Computed values

* epsilon-Cu3Sn in Pmmn: r2SCAN electron–phonon coupling constant times mean square phonon energy 61 meV², logarithmic moment ω_log of the Eliashberg spectral function at the r2SCAN level 12.3 meV
* orthorhombic Ac3ThBi4 in Cmmm, No. 65: r2SCAN electron–phonon coupling constant times mean square phonon energy 19 meV², logarithmic moment ω_log of the Eliashberg spectral function at the r2SCAN level 9.5 meV
* tetragonal Sc3Rh4Al in P4/nmm, No. 129: r2SCAN electron–phonon coupling constant times mean square phonon energy 49 meV², logarithmic moment ω_log of the Eliashberg spectral function at the r2SCAN level, after any spin-orbit correction 18.9 meV